Compound  Space group  Method  Calculated bandgap energy [eV]
Ba(NH3)(BH4)2  Pnma  r2SCAN meta-GGA  6.34